Relaxed structures from a DFT study of interstitial H in amorphous In-Sn oxide (In:Sn = 5:1)

They can include metastable forms and reference structures, such as a clean host or a free molecule. Learned potentials proposed many of the starting structures, and made any amorphous part.

A periodic cell (HIn50O95Sn10, charge +1), relaxed in HSE06:
156
Lattice="12.6684 0 0 0 12.6684 0 0 0 12.6684" pbc="T T T"
Sn 10.089 11.061 0.099
In 7.844 3.857 0.19
O 6.679 5.604 0.23
In 7.619 7.512 0.355
In 2.981 11.633 0.423
O 3.645 9.558 0.605
O 6.522 12.595 0.581
O 9.253 9.265 0.716
O 12.07 7.793 0.854
O 12.18 4.756 1.017
In 1.532 5.821 0.991
In 4.715 5.016 1.051
O 1.105 1.618 1.22
O 6.134 8.817 1.193
In 7.067 10.688 1.296
In 5.301 1.36 1.406
O 9.169 6.627 1.461
O 5.968 3.358 1.625
In 0.58 9.531 1.602
O 11.454 10.665 1.614
In 12.408 0.071 1.718
O 10.619 1.228 1.723
O 8.905 11.582 1.746
O 2.797 4.415 1.823
O 1.889 7.806 1.788
O 1.512 11.464 1.938
In 10.609 3.332 2.007
In 11.239 6.403 2.098
In 4.055 8.129 2.08
O 3.945 12.634 2.109
O 8.512 2.878 2.22
In 1.323 3.21 2.477
In 8.805 0.713 2.745
O 4.811 6.339 2.673
In 10.089 9.489 2.798
O 0.532 5.806 3.116
O 6.695 1.251 3.269
O 10.279 4.981 3.308
O 8.195 8.761 3.33
O 6.448 11.01 3.302
In 2.458 0.052 3.548
O 12.166 3.049 3.528
Sn 6.987 3.326 3.5
In 8.686 6.689 3.603
O 0.318 9.269 3.673
O 0.304 0.181 3.837
O 7.252 5.289 3.927
O 10.622 7.641 3.858
In 1.303 7.518 3.992
O 2.091 2.2 4.087
O 3.253 8.23 4.114
O 10.691 10.827 4.206
O 5.215 3.661 4.354
In 11.963 4.924 4.62
Sn 6.936 9.584 4.586
In 5.778 12.534 4.565
In 5.232 5.827 4.666
O 9.171 0.319 4.787
In 0.088 10.951 4.785
O 3.936 0.599 5.085
O 6.076 7.884 5.051
In 0 1.796 5.197
O 8.134 3.107 5.234
O 2.238 11.073 5.203
In 3.62 2.814 5.281
O 0.225 6.749 5.681
In 3.725 9.333 5.731
O 5.388 10.574 5.679
O 3.396 5.008 5.922
Sn 9.918 11.293 5.928
O 8.606 6.978 5.961
O 8.07 10.398 6.017
O 0.355 3.838 6.148
O 10.58 5.209 6.177
In 10.714 7.477 6.157
O 6.77 0.376 6.349
Sn 8.721 1.512 6.337
In 8.379 4.887 6.342
O 11.879 12.131 6.293
O 10.707 2.271 6.399
O 1.489 1.289 6.678
O 6.245 5.429 6.651
O 10.852 9.574 6.658
In 2.842 12.288 6.803
In 1.536 5.545 6.93
O 4.424 7.749 6.993
In 6.65 7.522 7.118
O 4.117 2.578 7.307
O 9.416 12.559 7.435
In 6.537 11.153 7.509
Sn 11.388 3.831 7.564
O 2.84 9.791 7.663
O 7.618 2.37 7.81
In 4.608 4.684 7.803
H 1.895 9.845 7.859
In 5.745 1.39 7.96
O 4.529 12.226 8.003
In 12.484 0.376 8.055
O 1.734 7.252 8.155
In 1.95 2.597 8.323
O 6.37 9.285 8.342
O 9.536 4.348 8.381
O 10.814 7.445 8.43
O 12.569 5.247 8.454
O 12.509 2.406 8.553
O 2.579 4.535 8.608
Sn 3.503 8.029 8.68
O 1.693 12.214 8.667
In 10.975 9.63 8.755
O 7.55 6.857 8.908
O 9.087 10.252 9.183
O 7.286 12.299 9.198
Sn 0.019 7.076 9.34
O 5.788 3.778 9.36
O 4.392 6.3 9.384
O 11.407 11.831 9.374
O 0.136 9.121 9.495
Sn 9.293 12.271 9.473
In 9.427 6.138 9.62
In 8.127 3.056 9.68
O 9.624 1.583 9.89
O 5.269 1.007 10.003
In 7.642 8.914 9.987
In 3.358 12.538 9.957
O 2.878 2.096 10.11
O 3.565 8.95 10.393
In 6.226 5.798 10.545
In 2.834 5.348 10.657
O 8.151 4.818 10.765
O 11.302 6.197 10.823
O 1.326 6.831 10.844
In 0.137 11.14 10.949
Sn 4.949 2.698 10.964
O 8.928 7.629 11.133
In 6.552 12.406 11.204
O 6.264 7.779 11.25
O 10.999 9.942 11.338
O 12.302 2.397 11.379
O 6.95 2.432 11.536
O 4.435 11.513 11.46
O 9.066 12.327 11.547
O 1.8 12.518 11.507
In 12.014 4.387 11.64
O 4.587 4.549 11.584
O 7.022 10.353 11.572
In 10.51 1.472 11.833
In 5.132 9.459 11.776
In 1.685 2.044 11.923
O 1.509 4.283 11.868
In 2.301 8.313 11.949
In 10.658 8.043 12.099
O 1.156 9.942 12.285
O 11.648 12.402 12.346
O 3.972 1.887 12.523
O 9.93 3.402 12.581
O 3.325 6.577 12.636

A periodic cell (HIn50O95Sn10, charge +1), relaxed in r2SCAN:
156
Lattice="12.6684 0 0 0 12.6684 0 0 0 12.6684" pbc="T T T"
O 3.418 6.685 0.001
Sn 10.143 11.051 0.018
In 7.859 3.887 0.196
O 6.644 5.622 0.21
In 7.575 7.518 0.373
In 3.111 11.763 0.538
O 3.56 9.615 0.631
O 6.534 12.6 0.611
O 9.167 9.324 0.668
In 1.58 5.776 0.868
O 12.212 4.833 0.993
In 4.722 5.01 1.062
O 11.709 8.082 1.184
O 6.082 8.833 1.188
In 7.167 10.661 1.245
O 1.1 1.728 1.305
In 5.35 1.391 1.447
O 9.174 6.61 1.434
O 10.609 1.24 1.586
O 6.01 3.389 1.615
In 0.611 9.605 1.568
O 11.475 10.76 1.579
In 12.431 0.12 1.667
O 1.744 7.745 1.703
O 8.965 11.629 1.658
O 2.805 4.38 1.779
O 1.548 11.514 1.932
In 10.614 3.312 2.014
In 4.005 8.072 1.998
O 8.523 2.874 2.2
In 11.273 6.35 2.157
O 4.019 0.011 2.278
In 1.3 3.308 2.626
In 8.792 0.694 2.708
O 4.808 6.325 2.682
In 10.236 9.368 2.712
O 0.564 5.66 3.202
O 6.709 1.268 3.283
O 10.248 4.949 3.335
O 8.258 8.733 3.285
O 6.578 11.056 3.262
Sn 7.001 3.336 3.504
In 2.419 0.066 3.649
O 12.093 3.006 3.593
In 8.692 6.66 3.611
O 0.247 9.237 3.613
O 0.225 0.182 3.799
O 7.214 5.307 3.918
In 1.247 7.488 3.966
O 10.642 7.559 3.954
O 3.195 8.21 4.011
O 2.006 2.205 4.222
O 10.646 10.718 4.207
O 5.196 3.625 4.33
Sn 6.999 9.599 4.531
In 5.698 12.516 4.499
In 11.924 4.87 4.7
In 5.179 5.79 4.673
In 0.044 10.934 4.743
O 9.179 0.3 4.762
O 5.997 7.955 5.027
O 2.138 11.103 5.107
O 3.912 0.582 5.178
O 8.171 3.118 5.208
In 12.62 1.704 5.262
In 3.645 2.749 5.329
O 5.408 10.583 5.615
O 0.224 6.75 5.728
In 3.896 9.127 5.666
O 3.381 4.975 5.897
Sn 9.903 11.267 5.926
O 8.58 6.982 5.99
O 8.074 10.325 6.063
O 0.36 3.781 6.233
In 10.711 7.507 6.181
O 6.731 0.348 6.322
Sn 8.665 1.49 6.312
O 10.578 5.222 6.259
O 11.833 12.175 6.252
O 10.674 2.255 6.44
In 8.381 4.861 6.4
O 6.266 5.389 6.633
O 1.471 1.062 6.84
O 10.865 9.586 6.752
In 1.552 5.565 6.946
In 2.729 11.902 6.938
O 4.398 7.457 6.954
In 6.652 7.496 7.084
O 4.108 2.618 7.371
O 2.945 9.745 7.433
O 9.364 12.555 7.415
In 6.498 11.111 7.485
Sn 11.371 3.784 7.63
O 7.559 2.399 7.775
In 4.603 4.749 7.808
In 5.696 1.339 7.941
In 12.426 0.344 8.085
O 4.417 12.215 8.091
In 1.955 2.575 8.31
O 1.741 7.236 8.282
O 6.166 9.237 8.333
O 9.505 4.35 8.424
O 12.555 5.19 8.542
O 10.848 7.485 8.537
O 12.499 2.374 8.618
O 2.567 4.541 8.6
Sn 3.566 8.173 8.6
H 0.879 9.359 8.646
O 7.534 6.88 8.903
In 10.864 9.648 8.883
O 1.47 11.989 9.007
O 8.927 10.263 9.123
O 7.203 12.331 9.158
O 5.793 3.858 9.401
O 4.366 6.374 9.418
Sn 0.008 6.997 9.399
O 0.25 9.203 9.374
O 11.288 11.805 9.357
Sn 9.216 12.301 9.441
In 8.056 3.072 9.672
In 9.39 6.143 9.659
O 9.586 1.616 9.879
O 5.256 1.042 10.012
In 7.549 8.908 9.976
In 3.339 12.563 10.028
O 2.859 2.107 10.135
O 3.528 9.062 10.36
In 2.819 5.411 10.589
In 6.18 5.812 10.575
O 8.132 4.827 10.797
O 11.268 6.222 10.895
In 0.287 11.305 10.851
Sn 4.922 2.72 10.981
O 1.239 6.85 10.982
O 8.858 7.625 11.144
O 10.992 9.834 11.201
In 6.553 12.453 11.224
O 6.202 7.802 11.257
O 12.311 2.37 11.423
O 4.468 11.561 11.522
O 9.043 12.324 11.515
O 6.938 2.429 11.557
In 11.957 4.356 11.637
O 4.507 4.558 11.606
O 7.004 10.375 11.557
O 1.88 12.604 11.673
In 10.479 1.473 11.841
O 1.503 4.321 11.815
In 5.099 9.5 11.806
In 2.307 8.382 11.928
In 1.716 2.108 12.006
In 10.578 8.001 12.16
O 0.997 9.897 12.194
O 11.684 12.392 12.234
O 3.983 1.872 12.57
O 9.966 3.468 12.565

A periodic cell (HIn50O95Sn10, charge +1), relaxed in HSE06:
156
Lattice="12.6684 0 0 0 12.6684 0 0 0 12.6684" pbc="T T T"
Sn 10.155 11.012 0.023
In 7.848 3.877 0.193
O 6.662 5.616 0.241
In 7.602 7.513 0.357
In 3.022 11.676 0.506
O 3.614 9.572 0.62
O 6.535 12.62 0.587
O 9.3 9.254 0.668
O 12.085 7.77 0.837
In 1.517 5.83 0.979
O 12.172 4.747 1.052
In 4.707 5.005 1.075
O 6.127 8.832 1.184
O 1.097 1.686 1.276
In 7.088 10.701 1.261
In 5.313 1.376 1.431
O 9.187 6.632 1.434
O 5.99 3.37 1.634
In 0.595 9.542 1.571
O 11.467 10.661 1.576
In 12.436 0.092 1.688
O 10.613 1.215 1.652
O 8.942 11.548 1.715
O 2.779 4.417 1.816
O 1.875 7.803 1.804
In 10.615 3.322 2.024
O 1.509 11.469 1.963
In 11.259 6.408 2.12
In 4.033 8.133 2.085
O 3.946 0.002 2.166
O 8.531 2.872 2.23
In 1.311 3.251 2.569
In 8.811 0.679 2.728
O 4.807 6.346 2.675
In 10.088 9.502 2.764
O 0.54 5.787 3.152
O 6.721 1.247 3.271
O 10.27 4.994 3.318
O 8.193 8.735 3.289
O 6.482 11.018 3.278
Sn 7.002 3.319 3.505
In 2.461 0.068 3.648
O 12.126 3.04 3.572
In 8.7 6.67 3.576
O 0.268 9.255 3.634
O 0.261 0.215 3.813
O 7.259 5.292 3.942
O 10.612 7.65 3.862
In 1.289 7.538 4.004
O 3.239 8.256 4.103
O 2.027 2.232 4.21
O 10.68 10.806 4.203
O 5.215 3.667 4.325
In 5.754 12.518 4.544
In 11.947 4.91 4.647
Sn 6.963 9.587 4.551
In 5.217 5.806 4.669
In 0.076 10.969 4.724
O 9.147 0.309 4.794
O 3.983 0.662 5.049
O 6.007 7.937 5.059
In 0.031 1.764 5.243
O 8.123 3.099 5.248
O 2.148 11.167 5.159
In 3.672 2.776 5.302
O 0.205 6.744 5.694
O 5.453 10.577 5.681
In 3.918 9.17 5.761
O 3.387 5.008 5.907
Sn 9.941 11.296 5.932
O 8.595 6.997 5.973
O 8.126 10.343 5.991
In 10.706 7.508 6.146
O 0.335 3.789 6.178
O 10.566 5.217 6.197
In 8.372 4.89 6.337
O 11.85 12.128 6.291
O 6.728 0.324 6.368
Sn 8.664 1.494 6.352
O 10.661 2.228 6.459
O 6.257 5.407 6.641
O 10.838 9.57 6.726
O 1.441 1.091 6.851
In 1.534 5.535 6.92
O 4.44 7.532 7.033
In 6.659 7.494 7.117
In 2.578 11.851 7.066
O 4.107 2.643 7.342
O 9.334 12.528 7.437
O 2.882 9.724 7.487
In 6.691 11.101 7.474
Sn 11.343 3.799 7.577
O 7.531 2.323 7.825
In 4.58 4.753 7.816
In 5.634 1.315 7.936
In 12.368 0.4 8.088
O 4.271 12.305 8.118
O 1.686 7.238 8.186
In 1.946 2.585 8.316
O 6.328 9.268 8.311
O 9.484 4.35 8.374
O 12.533 5.209 8.427
O 10.838 7.494 8.527
O 12.48 2.419 8.592
O 2.54 4.544 8.607
Sn 3.464 8.113 8.63
H 0.871 9.356 8.617
In 10.887 9.66 8.842
O 7.535 6.863 8.922
O 1.406 12.017 9.014
O 8.971 10.261 9.166
O 7.214 12.284 9.2
Sn 12.652 6.969 9.339
O 0.24 9.196 9.336
O 5.77 3.875 9.404
O 4.321 6.35 9.432
O 11.278 11.83 9.365
Sn 9.221 12.292 9.484
In 9.385 6.119 9.646
In 8.052 3.064 9.671
O 9.561 1.595 9.92
O 5.268 1.054 10.022
In 7.586 8.895 9.991
In 3.319 12.602 10.046
O 2.848 2.117 10.13
O 3.528 9.005 10.372
In 6.176 5.804 10.563
In 2.804 5.401 10.66
O 8.126 4.819 10.782
O 11.265 6.141 10.826
O 1.241 6.88 10.862
In 0.266 11.304 10.861
Sn 4.944 2.737 10.983
O 8.899 7.623 11.141
O 11.055 9.852 11.202
In 6.491 12.407 11.212
O 6.227 7.785 11.257
O 12.294 2.366 11.425
O 4.436 11.534 11.504
O 6.934 2.461 11.554
O 4.538 4.569 11.624
O 6.996 10.357 11.58
O 9.078 12.294 11.553
In 11.955 4.345 11.687
O 1.864 12.617 11.657
In 5.099 9.468 11.784
In 10.484 1.456 11.86
O 1.47 4.329 11.859
In 2.278 8.356 11.928
In 1.703 2.116 11.991
In 10.649 7.992 12.1
O 1.107 9.973 12.224
O 11.682 12.374 12.288
O 3.985 1.921 12.55
O 9.935 3.421 12.587
O 3.277 6.615 12.607

A periodic cell (HIn50O95Sn10, charge +1), relaxed in r2SCAN:
156
Lattice="12.6684 0 0 0 12.6684 0 0 0 12.6684" pbc="T T T"
O 3.477 6.748 0.083
Sn 10.187 11.091 0.065
In 7.869 3.899 0.154
O 6.637 5.608 0.211
In 7.545 7.501 0.306
In 3.151 11.671 0.622
O 6.517 12.545 0.583
In 1.577 5.789 0.747
O 9.139 9.372 0.691
O 3.587 9.567 0.67
O 12.197 4.872 0.935
In 4.705 4.981 1.01
O 6.106 8.831 1.141
O 11.67 8.134 1.232
In 7.229 10.63 1.241
O 9.202 6.624 1.344
In 5.378 1.371 1.405
O 1.097 1.819 1.404
O 10.64 1.251 1.514
O 6.02 3.383 1.578
In 0.622 9.596 1.591
O 11.518 10.804 1.602
In 12.458 0.158 1.708
O 2.76 4.38 1.707
O 1.671 7.683 1.738
O 8.989 11.674 1.673
In 10.636 3.331 1.954
In 3.975 7.972 1.975
O 1.552 11.517 1.965
O 8.542 2.888 2.157
In 11.326 6.352 2.175
O 4.032 0.037 2.276
O 4.907 6.282 2.646
In 8.836 0.737 2.705
In 1.25 3.419 2.731
In 10.265 9.393 2.715
O 6.72 1.267 3.227
O 8.263 8.785 3.248
O 6.58 11.069 3.234
O 10.213 4.963 3.308
O 0.512 5.546 3.28
Sn 6.981 3.327 3.435
In 8.671 6.718 3.468
In 2.411 0.133 3.612
O 12.005 2.968 3.631
O 0.288 9.213 3.649
O 0.237 0.188 3.827
O 10.63 7.556 3.918
O 7.286 5.291 3.967
In 1.202 7.41 3.986
O 3.2 8.011 4.037
O 10.7 10.779 4.165
O 1.977 2.24 4.277
O 5.191 3.655 4.282
Sn 7.007 9.63 4.514
In 5.752 12.546 4.486
O 9.212 0.334 4.75
In 5.094 5.821 4.652
In 11.777 4.795 4.774
In 0.097 10.924 4.767
O 5.964 8.007 4.978
O 2.213 11.098 4.996
O 3.945 0.607 5.132
O 8.129 3.034 5.129
In 12.566 1.663 5.315
In 3.663 2.771 5.312
In 3.934 9.102 5.586
O 5.404 10.639 5.595
O 0.107 6.673 5.729
O 3.344 4.977 5.86
O 8.535 7.048 5.875
Sn 9.925 11.295 5.88
In 8.247 4.922 6.014
O 8.08 10.378 6.021
In 10.656 7.463 6.153
O 6.745 0.422 6.336
Sn 8.703 1.502 6.33
O 0.305 3.746 6.256
O 11.879 12.192 6.262
O 10.391 5.096 6.378
O 10.675 2.248 6.491
O 6.219 5.417 6.552
O 10.851 9.566 6.617
In 2.975 11.937 6.738
O 1.574 0.935 6.91
In 1.507 5.537 6.946
O 4.409 7.466 6.926
In 6.641 7.515 7.055
O 4.152 2.61 7.335
O 3.05 9.812 7.343
O 9.348 12.521 7.39
In 6.521 11.156 7.471
Sn 11.421 3.724 7.748
O 7.681 2.49 7.799
In 4.597 4.761 7.766
In 5.784 1.426 8.002
O 4.476 12.264 8.098
In 12.553 0.234 8.152
In 2.035 2.504 8.323
O 1.772 7.214 8.25
O 6.207 9.262 8.275
O 10.768 7.377 8.402
O 2.586 4.49 8.543
O 12.631 5.22 8.547
Sn 3.519 8.225 8.535
O 12.601 2.285 8.619
In 10.825 9.529 8.707
O 7.542 6.854 8.849
O 9.993 4.19 9.062
O 8.938 10.209 9.095
O 7.254 12.362 9.148
O 5.754 3.803 9.331
O 4.368 6.388 9.348
O 11.269 11.676 9.255
O 1.416 11.944 9.323
Sn 0.009 7.061 9.38
O 0.038 9.065 9.442
Sn 9.266 12.229 9.429
In 9.406 6.139 9.648
In 8.245 3.039 9.726
O 9.695 1.512 9.86
In 7.536 8.891 9.936
O 5.269 1.013 10.046
In 3.329 12.548 10.027
O 2.895 2.086 10.175
O 3.56 9.077 10.32
In 2.806 5.419 10.456
In 6.158 5.811 10.502
In 0.113 10.85 10.678
O 8.056 4.848 10.763
Sn 4.95 2.741 10.942
O 11.302 6.321 10.909
O 1.309 6.868 10.966
O 8.84 7.626 11.122
O 6.181 7.791 11.209
In 6.596 12.456 11.206
O 10.948 9.842 11.319
O 6.977 2.417 11.523
O 12.395 2.423 11.481
In 11.879 4.385 11.547
O 4.492 4.602 11.535
O 6.985 10.378 11.482
O 4.386 11.562 11.549
O 9.098 12.304 11.52
O 1.503 4.395 11.74
In 10.603 1.438 11.803
In 5.113 9.5 11.804
O 1.934 0.148 11.934
In 2.354 8.396 11.888
H 0.977 12.63 12.006
In 1.823 2.318 12.148
In 10.529 7.989 12.202
O 1.148 9.993 12.246
O 11.845 12.357 12.176
O 9.97 3.463 12.496
O 4.029 2.014 12.593

A periodic cell (HIn50O95Sn10, charge +1), relaxed in HSE06:
156
Lattice="12.6684 0 0 0 12.6684 0 0 0 12.6684" pbc="T T T"
O 3.458 6.745 0.116
Sn 10.186 11.12 0.087
In 7.881 3.897 0.151
O 6.665 5.59 0.266
In 7.539 7.488 0.297
O 6.456 12.506 0.539
In 3.149 11.647 0.609
O 9.144 9.414 0.71
O 3.597 9.548 0.659
In 1.601 5.779 0.808
O 12.216 4.908 0.945
In 4.728 4.98 1.032
O 6.132 8.837 1.115
O 11.653 8.154 1.234
In 7.225 10.637 1.243
O 9.21 6.667 1.345
In 5.38 1.357 1.39
O 1.082 1.852 1.385
O 10.657 1.266 1.54
O 6.016 3.36 1.602
In 0.6 9.614 1.581
O 11.507 10.831 1.617
In 12.471 0.179 1.699
O 1.654 7.703 1.734
O 8.956 11.725 1.655
O 2.785 4.383 1.752
In 10.642 3.335 1.965
In 3.929 7.969 1.99
O 1.545 11.523 1.952
O 4 0.053 2.232
O 8.552 2.88 2.186
In 11.337 6.374 2.17
In 8.867 0.75 2.732
In 1.277 3.404 2.742
O 4.871 6.292 2.672
In 10.264 9.395 2.721
O 6.726 1.246 3.223
O 6.557 11.038 3.237
O 10.239 4.973 3.28
O 0.528 5.585 3.268
O 8.273 8.774 3.27
Sn 6.986 3.301 3.442
In 8.683 6.714 3.447
In 2.424 0.133 3.605
O 12.036 2.996 3.63
O 0.276 9.241 3.638
O 0.243 0.224 3.817
O 10.628 7.554 3.919
O 7.312 5.275 3.951
In 1.189 7.451 3.995
O 3.168 8.089 4.035
O 10.691 10.785 4.167
O 2.007 2.236 4.281
O 5.211 3.644 4.298
Sn 7.013 9.617 4.515
In 5.782 12.529 4.497
In 5.128 5.787 4.654
In 0.089 10.963 4.731
O 9.207 0.343 4.771
In 11.8 4.822 4.751
O 5.972 8.004 4.993
O 2.179 11.153 4.997
O 3.974 0.598 5.111
O 8.095 3.025 5.167
In 12.574 1.682 5.315
In 3.687 2.757 5.317
In 3.987 9.069 5.61
O 5.424 10.627 5.608
O 0.115 6.673 5.717
O 3.357 4.974 5.874
O 8.536 7.041 5.884
Sn 9.937 11.305 5.883
In 8.26 4.93 5.988
O 8.099 10.392 5.986
In 10.648 7.457 6.149
O 0.292 3.748 6.238
O 6.742 0.396 6.346
O 10.401 5.099 6.326
O 11.878 12.193 6.26
Sn 8.697 1.497 6.355
O 10.659 2.25 6.482
O 6.226 5.412 6.55
O 10.826 9.559 6.611
In 2.984 11.934 6.721
O 1.579 0.932 6.926
In 1.498 5.521 6.939
O 4.432 7.472 6.963
In 6.653 7.497 7.068
O 4.161 2.611 7.332
O 3.06 9.796 7.329
O 9.338 12.507 7.4
In 6.593 11.141 7.453
Sn 11.405 3.729 7.718
O 7.651 2.418 7.838
In 4.584 4.755 7.762
In 5.757 1.39 7.998
O 4.426 12.286 8.115
In 12.555 0.225 8.152
O 1.73 7.223 8.198
O 6.294 9.263 8.243
In 2.018 2.5 8.33
O 10.764 7.373 8.395
O 2.565 4.48 8.543
O 12.605 5.219 8.518
Sn 3.465 8.198 8.53
O 12.581 2.283 8.578
In 10.827 9.528 8.683
O 7.543 6.842 8.861
O 9.919 4.207 8.954
O 8.966 10.2 9.132
O 11.265 11.677 9.249
O 7.255 12.321 9.156
O 5.735 3.836 9.342
O 4.336 6.367 9.339
Sn 12.664 7.049 9.365
O 1.384 11.951 9.359
O 0.002 9.046 9.464
Sn 9.267 12.222 9.451
In 8.241 3.039 9.722
In 9.407 6.134 9.653
O 9.681 1.511 9.885
In 7.545 8.878 9.934
O 5.276 1.029 10.049
In 3.306 12.561 10.024
O 2.887 2.083 10.17
O 3.56 9.015 10.32
In 2.815 5.392 10.468
In 6.159 5.8 10.469
In 0.095 10.842 10.687
O 8.061 4.846 10.762
O 11.305 6.314 10.903
O 1.332 6.859 10.905
Sn 4.975 2.755 10.951
O 8.848 7.627 11.13
O 6.188 7.755 11.204
In 6.528 12.389 11.173
O 10.96 9.868 11.367
O 6.954 10.343 11.447
O 6.976 2.459 11.526
O 12.398 2.461 11.463
O 4.352 11.527 11.512
O 9.113 12.297 11.521
In 11.913 4.415 11.591
O 4.512 4.612 11.553
In 10.624 1.456 11.796
O 1.529 4.405 11.782
In 5.107 9.456 11.8
O 1.942 0.157 11.95
In 2.338 8.372 11.888
H 0.989 12.633 12.002
In 1.831 2.32 12.141
In 10.514 8.022 12.21
O 1.148 9.974 12.24
O 11.847 12.382 12.19
O 9.981 3.466 12.524
O 4.042 2.032 12.58

A periodic cell (HIn50O95Sn10, charge -1), relaxed in r2SCAN:
156
Lattice="12.6684 0 0 0 12.6684 0 0 0 12.6684" pbc="T T T"
O 3.475 6.754 0.09
Sn 10.16 11.096 0.095
In 7.843 3.904 0.176
O 6.625 5.617 0.22
In 7.579 7.503 0.321
In 3.063 11.687 0.498
O 3.569 9.564 0.646
O 6.582 12.585 0.596
In 1.581 5.784 0.716
O 9.163 9.35 0.703
O 12.214 4.852 0.966
In 4.689 5.003 1.036
O 6.115 8.827 1.148
O 11.7 8.105 1.24
O 1.032 1.792 1.33
In 7.215 10.633 1.252
In 5.338 1.349 1.398
O 9.183 6.6 1.395
O 10.598 1.239 1.63
O 5.955 3.371 1.579
In 0.64 9.582 1.644
O 11.514 10.771 1.627
O 8.986 11.636 1.74
In 12.452 0.115 1.756
O 2.755 4.455 1.79
O 1.69 7.656 1.791
O 1.553 11.5 1.927
In 10.584 3.319 2.008
In 3.948 7.972 1.97
O 8.483 2.928 2.161
In 11.31 6.346 2.189
O 4 12.645 2.157
O 4.973 6.334 2.627
In 8.765 0.737 2.721
In 1.207 3.401 2.652
In 10.283 9.428 2.767
O 6.687 1.292 3.235
O 6.567 11.079 3.244
O 10.207 4.963 3.341
O 0.469 5.544 3.316
O 8.278 8.824 3.255
Sn 6.922 3.365 3.446
In 8.668 6.757 3.499
In 2.499 0.042 3.633
O 11.984 2.948 3.638
O 0.383 9.228 3.708
O 0.359 0.063 3.881
O 10.637 7.579 3.944
O 7.305 5.316 3.983
In 1.219 7.383 4.014
O 3.26 7.876 4.115
O 1.923 2.278 4.229
O 5.151 3.795 4.264
O 10.787 10.75 4.253
Sn 7.019 9.644 4.532
In 5.75 12.541 4.519
In 5.019 5.954 4.674
O 9.121 0.329 4.773
In 11.766 4.8 4.797
O 4.013 0.786 4.944
O 6 8.006 4.972
In 0.192 10.845 5.001
O 2.552 11.012 4.987
In 3.624 2.837 5.229
O 8.052 3.038 5.153
In 12.611 1.644 5.264
In 3.878 9.211 5.56
O 5.463 10.615 5.617
O 0.101 6.706 5.77
O 3.302 5.016 5.868
O 8.544 7.091 5.895
Sn 9.916 11.339 5.9
In 8.247 4.947 5.997
O 8.097 10.378 6.04
In 10.658 7.53 6.212
O 11.712 12.45 6.2
O 0.274 3.765 6.273
O 6.719 0.392 6.364
Sn 8.66 1.52 6.367
O 10.384 5.162 6.389
O 10.562 2.341 6.525
O 6.227 5.428 6.563
O 10.823 9.634 6.733
H 0.742 10.621 6.739
O 1.499 0.973 6.811
O 4.443 7.457 6.904
In 1.475 5.541 6.97
In 2.548 11.698 7.044
In 6.656 7.523 7.062
O 4.12 2.646 7.276
O 3.103 9.704 7.43
O 9.302 12.535 7.439
In 6.493 11.136 7.48
In 4.593 4.757 7.747
O 7.573 2.449 7.824
Sn 11.383 3.755 7.758
In 5.666 1.383 7.942
O 4.327 12.273 8.049
In 12.433 0.304 8.091
In 2.024 2.477 8.243
O 1.788 7.174 8.31
O 6.231 9.249 8.311
O 2.567 4.466 8.527
O 10.796 7.433 8.464
O 12.584 2.323 8.613
O 12.601 5.233 8.585
Sn 3.568 8.132 8.559
In 10.956 9.614 8.837
O 7.564 6.863 8.865
O 9.918 4.207 9.035
O 1.459 11.974 9.063
O 9.012 10.205 9.161
O 7.212 12.265 9.182
O 5.728 3.838 9.362
O 4.354 6.336 9.371
Sn 0.02 7.08 9.426
O 11.3 11.779 9.361
Sn 9.231 12.228 9.467
O 0.129 9.075 9.588
In 8.155 3.06 9.715
In 9.418 6.151 9.675
O 9.599 1.527 9.891
O 5.274 1.027 10.011
In 7.579 8.894 9.954
In 3.337 12.559 10.029
O 2.874 2.102 10.118
O 3.594 9.025 10.331
In 2.768 5.314 10.458
In 6.146 5.796 10.532
O 8.056 4.855 10.793
O 11.309 6.308 10.948
In 0.247 11.181 10.858
Sn 4.915 2.727 10.953
O 1.31 6.781 11.029
O 8.883 7.637 11.154
O 6.214 7.777 11.212
In 6.554 12.417 11.217
O 10.995 9.925 11.33
O 12.295 2.392 11.402
O 6.934 2.446 11.543
O 7.016 10.347 11.536
O 4.466 11.526 11.511
In 11.897 4.37 11.582
O 4.462 4.581 11.571
O 9.041 12.311 11.556
O 1.868 12.599 11.666
In 10.502 1.451 11.838
O 1.494 4.277 11.77
In 5.127 9.466 11.824
In 2.333 8.39 11.853
In 1.683 2.079 12.009
In 10.602 8.061 12.179
O 1.078 9.909 12.275
O 11.716 12.413 12.285
O 3.976 1.908 12.546
O 9.956 3.46 12.549
